Computed values

According to DFT (LDA), ScInBi2O6 (R3) has a formation enthalpy of -2.04 eV atom⁻¹.
According to DFT (LDA), H2TaNbO6 (R3) (remark: doubtful: it includes the strain energy of another functional's geometry) has a formation enthalpy of -2.33 eV atom⁻¹.
At the optB88-vdW level, rock-salt PbTe (Fm-3m) shows a formation enthalpy of -0.45 eV atom⁻¹. Experimentally, it has a formation enthalpy of -73.2 kJ/mol (B1, 298 K).
According to DFT-PBE, Pt4ZrSe10 (P-3m1) (remark: doubtful: it includes the strain energy of another functional's geometry) has a formation enthalpy of -0.55 eV atom⁻¹.